Calculated properties

We ran PBEsol at r2SCAN's lattice on a Zn–Li defect pair (Zn_Si–Li_i) in c-silicon (charge -1, C3v symmetry, atom: the defect's Li, with 1 Zn and 9 Si as neighbours) and found that its ωE (stiffest axis, all other atoms clamped, 64-site cell, 1 k-point) is 430 cm⁻¹.
We ran RPBE at r2SCAN's lattice on a P–vacancy defect pair (P_Si–V_C) in 3C-silicon carbide (F-43m, No. 216) (3C polytype, charge +2, C3v symmetry, atom: the defect's P, with 3 C as neighbours) and found that its highest local vibrational mode (LVM) frequency with only this atom allowed to move is 455 cm⁻¹.